LAK on r²SCAN geometries run on Pb-doped SiGe (F-43m, 3.7×10²⁰ cm⁻³, 1.56% of Ge sites substituted), ordered-alloy model without spin-orbit coupling, periodic arrangement of neutral dopant atoms, undoped bulk r2SCAN cell dimensions (remark: not checked against measurements) finished: ratio of doped to pristine conduction band velocity where EF would lie with one electron per dopant, corrected for the array's zone folding = 1, Bloch spectral weight of the unfolded CB where EF would lie if each dopant donated one electron = 98 %, Pb-projected weight of the conduction band at the EF expected for one electron per dopant = 1.1 %, CB weight on replaced host atom (undoped, at EF for n = N_dopant) = 0.8 %
HSE06 run on hexagonal lanthanum sesquioxide (P-3m1), yttrium replacing lanthanum neighboring a missing oxygen atom, charge -1, spin 1/2, on the O site with 6 La at a mean 2.73 Å, about C1 symmetry, nucleus: Y with 6 O at 2.22 to 3.05 Å, part of the defect, 5.19 Å from the atom with the most spin (remark: this charge is never the stable one; the defect's images may have set the spin's place; the isotropic part lacks core polarization) finished: yttrium-89 principal hyperfine coupling closest to zero = -0.69 MHz, ⁸⁹Y principal hyperfine coupling constant (intermediate in magnitude) = -1.03 MHz, yttrium-89 principal hyperfine coupling of greatest magnitude = -3.84 MHz
RPBE//r²SCAN+rVV10 run on α-cristobalite SiO2(101) surface with 4.9 single silanol groups/nm², reaction O-SiH2(NEt2)* + NH2 → O-SiH2(NEtCHMe)* + NH3 (hydrogen abstraction by a radical; following O-H* + SiH2(NEt2)2 → O-SiH2(NEt2)* + HNEt2; the grafted Si is bonded to one O of the surface), simulation cell of area 1.63 nm² (remark: not checked against measurements; depends by tenths of an eV on whether the radical is hydrogen-bonded; depends on whether the radical takes a hydrogen bond) finished: ΔE‡ relative to the adsorbed reactants = 0.20 eV
ωB97X-D3(BJ) run on reactant complex of the gas-phase abstraction MoH2(EtCp)2 + OH → MoH(EtCp)2 + H2O, spin multiplicity 2 finished: Mo–H distance (bond broken in the reaction) = 1.67 Å, Mayer bond order for the molybdenum–hydrogen bond that undergoes cleavage in the reaction = 0.85, O–H separation for the bond created by the reaction = 2.28 Å, O-H Mayer bond order (bond formed by the reaction) = 0.02
TASK on r²SCAN+rVV10 geometries run on (0001)-oriented wurtzite Al0.67Sc0.33N between shorted (110)-oriented molybdenum electrodes, 8 cation planes thick, ordered alloy with zigzag chains of the rarer cation, bcc Mo strained to fit the film, abrupt single-domain model, with Al in place of the metal of the electrode's first plane at its top interface (remark: not checked against measurements; an electrode reconstructed) finished: difference in electron barrier height averaged over both contacts (upward minus downward polarisation) = 0.14 eV
HSE06 run on O vacancy with added 2 F near the interface of SiO2 on Si0.75Ge0.25(001) strained to Si, at a depth of 0.4 Å in amorphous SiO2 from interface 1 (remark: one site in one model; not checked against measurements) finished: defect passivation energy with a reservoir of F2 molecules and a mid-gap Fermi level in Si0.75Ge0.25 (negative for an exothermic reaction) = -8.29 eV, passivation reaction energy (negative if exothermic) from 2 HF, releasing H2 (Fermi level at mid-gap of Si0.75Ge0.25) = -2.48 eV
r2SCAN run on rutile GeO2 (P42/mnm), Ni on Ge's site, net spin 0 μB at charge 0 and 1 μB at charge -1 (remark: from an extrapolated curve; such barriers missed their lab check, and real ones can be far lower) finished: classical barrier to electron trapping by the defect in charge state 0, from configuration-coordinate curves = 0.15 eV
HSE06 run on monoclinic hafnium(IV) oxide, niobium replacing hafnium neighboring a fluorine interstitial defect, charge +1, spin 1/2, about C1 symmetry, nucleus: Nb with 7 O at 1.90 to 2.28 Å, part of the defect, 3.88 Å from the atom with the most spin finished: atomic spin population (Voronoi partitioning) = 0.000 electrons